Simulation summary

CaGeTe2 in P1 by GGA-PBEsol -> calculated band gap Eg 0.93 eV
ordered MgS0.4Se0.4Te0.2 in R3m by TM -> cell volume per atom 25.7 Å³/atom
CdRuSr2O6 in C2/m by AM05 -> mean density of states in a window of roughly ±0.4 eV centred on EF 0.413 states/eV per atom, DOS spin polarization near EF 68.82 %, maximum local spin moment 1.248 Bohr magnetons
Ru2VZr in P4/mmm, fixed ZrTaRu2 cell by SCAN+rVV10 -> mean density of states in a window of roughly ±0.2 eV centred on EF 0.733 states/eV per atom, ⟨vF⟩ 2.698 10⁵ m/s, DOS spin polarization near EF 42.86 %, maximum local spin moment 0.420 Bohr magnetons
PbK2GeBr6 in R3, P = 1.5 GPa by HSE -> calculated band gap Eg 2.34 eV
ordered Ge0.75Sn0.25O2 in P2/m by r²SCAN (remark: without LO-TO splitting) -> ω_max(Γ) 830 cm^-1
Zn2Ag in P-3m1 by PET-OMat-S (machine-learned potential) (remark: without LO-TO splitting) -> ω_max(Γ) 174 cm^-1
Ru3W5 in Pm by r²SCAN -> mass density 16.66 g/cm^3, average nearest-neighbor distance 2.524 Å, lattice constant a 4.948 Å, cell parameter along the b axis 4.969 Å, lattice constant c 4.955 Å, cell angle beta (conventional cell) 90.48 deg